CsPtUO6 [Imma] by DFT-r2SCAN → main component V<sub>zz</sub> of the EFG tensor at Cs 1.52 ×10²¹ V/m², η<sub>Q</sub>(Cs) 0.93, abs(C<sub>Q</sub>) for Cs 0.126 MHz, Cs NQR frequency ν<sub>NQR</sub> (highest line) 0.024 MHz
Ac1 K1 Se4 [P4/nbm] by r²SCAN+rVV10 → main component V<sub>zz</sub> of the EFG tensor at Se 56.8 ×10²¹ V/m², η<sub>Q</sub>(Se) 0.03
Rh1 Si1 Ta4 [P4/mcc] by DFT-r2SCAN → main component V<sub>zz</sub> of the EFG tensor at Si 4.04 ×10²¹ V/m², η<sub>Q</sub>(Si) 0.00
K2LuIO6 [Fm-3m] by DFT-r2SCAN → main component V<sub>zz</sub> of the EFG tensor at K 0.00 ×10²¹ V/m², main component V<sub>zz</sub> of the EFG tensor at Lu 0.00 ×10²¹ V/m², main component V<sub>zz</sub> of the EFG tensor at I 0.00 ×10²¹ V/m², main component V<sub>zz</sub> of the EFG tensor at O 14.9 ×10²¹ V/m², η<sub>Q</sub>(O) 0.00, abs(C<sub>Q</sub>) for O 9.20 MHz